Calculated properties

[r2SCAN+U and HSE06] LaMnCrO₆ (space group P-31c): highest polar longitudinal frequency = 741 cm-1
[HSE06] ordered ZnSe₀.₂₅S₀.₇₅ (space group P-43m), S 2p3/2 XPS peak: binding energy from the valence band top = 160.43 eV
[r2SCAN] LaAg₂F₆ (space group C2/m) (remark: has imaginary modes; without LO-TO splitting): highest zone-center phonon frequency = 416 cm⁻¹
[r2SCAN + spin-orbit coupling] Dion–Jacobson layered perovskite CsLaNb₂O₇, hole transport: Seebeck coefficient at 900 K (doping 1e+18 per cm³) = 821 μV/K, Seebeck coefficient at 900 K (doping 1e+19 per cm³) = 623 μV/K, Seebeck coefficient at 900 K (doping 1e+20 per cm³) = 425 μV/K, Seebeck coefficient at 900 K (doping 1e+21 per cm³) = 230 μV/K